Calculated properties

Crystal & Case & Method & Remark & Result \\
\hline
the reaction N2O* → NO* + N* on Mo(110) precovered with 10.7 O per nm² & 1.12 nm² cell & rev-vdW-DF2 & this method missed its lab check on clean surfaces' barriers; the layer has a lower arrangement that the search missed; the barrier may be far too high, as the path may not begin at the reactant's lowest pose; the layer rearranges into a higher form than its reference, and a lower one may exist; the barrier may be far too high, as the top wasn't joined to the reactant; no saddle, as the path falls straight to the products & energy of the proposed path's top relative to the gas-phase reactant -1.05 eV \\
the reaction SiH3N(CH3)2* → N(CH3)2* + SiH3* on Si-terminated C54-TiSi2(111) precovered with 3.7 N(CH3)2 per nm² & 1.36 nm² cell & r2SCAN+rVV10//rev-vdW-DF2 & the same calculation in rev-vdW-DF2 missed its lab check on clean surfaces' barriers; the layer rearranges into a higher form than its reference, and a lower one may exist; the barrier may be far too high, as the top wasn't joined to the reactant; no saddle, as the path falls straight to the products & energy of the proposed path's top relative to the gas-phase reactant 0.73 eV \\
reaction AlH3(N(CH3)3)* → AlH2(N(CH3)3)* + H* on Al-terminated γ-TiAl(110) precovered with 8.8 Cl per nm² & lateral cell area: 1.37 nm² & RPBE//rev-vdW-DF2 & the layer has a lower arrangement that the search missed; the surface itself rearranges; counts from the reactant's rearranged layer; the search may have missed a lower arrangement of the layer; may include a further rebuilding of the surface; the layer is metastable; no saddle, as the path falls straight to the products & energy of the proposed path's top relative to the gas-phase reactant -0.33 eV \\
dissociation of adsorbed BH$_{2}$OC(CF$_{3}$)(CHC(CF$_{3}$)(O)) into adsorbed BHOC(CF$_{3}$)(CHC(CF$_{3}$)(O)) and an adsorbed H atom on the (111) surface of Ir & - & RPBE//rev-vdW-DF2 & the path may not begin at the reactant's pose; no saddle was found on the path & energy of the proposed path's top relative to the gas-phase reactant 0.03 eV \\
the reaction SiH3N(CH3)2* → SiH2N(CH3)2* + H* on Si-terminated tetragonal MoSi2(112) precovered with 19.4 Mo per nm² & 1.24 nm² cell & optB88-vdW//rev-vdW-DF2 & the same calculation in rev-vdW-DF2 missed its lab check on clean surfaces' barriers; the surface itself rearranges; the layer rearranges into a lower form than its reference; the barrier may be far too high, as the top wasn't joined to the reactant; no saddle, as the path falls straight to the products; further bonds break past the saddle & energy of the proposed path's top relative to the gas-phase reactant -3.09 eV \\
the reaction SiH2I2* → SiHI2* + H* on Si-terminated tetragonal WSi2(112) precovered with 8.0 Cl per nm² & 1.24 nm² cell & r2SCAN+rVV10//rev-vdW-DF2 & the same calculation in rev-vdW-DF2 missed its lab check on clean surfaces' barriers; the layer has a lower arrangement that the search missed; the surface itself rearranges; counts from the reactant's rearranged layer; the top may be too high, as its layer is in a higher form than the reactant's; may include a further rebuilding of the surface; no saddle was found on the path & energy of the proposed path's top relative to the gas-phase reactant 1.08 eV; energy of the proposed path's top less that on the clean surface, both relative to the gas 1.50 eV \\
Ru(dmbd)(CO)$_{3}$* → Ru(CO)$_{3}$* + dmbd* on Ru(0001) at 3.8 CO per nm² precoverage & 1.59 nm² cell, dmbd: 2,3-dimethylbutadiene & r2SCAN+rVV10//rev-vdW-DF2 & the same calculation in rev-vdW-DF2 missed its lab check on clean surfaces' barriers; the barrier may be far too high, as the top wasn't joined to the reactant; no saddle, as the path falls straight to the products & energy of the proposed path's top relative to the gas-phase reactant -3.77 eV \\